Simulation summary

According to PBE0-D3(BJ)//ωB97X-D3(BJ), the gas-phase dissociative ionization e⁻ + Al(iPr)3 → Al(iPr)2⁺ + iPr + 2 e⁻ (remark: not checked against measurements) has a minimum energy thermochemically required for the reaction at 0 K of 8.79 eV.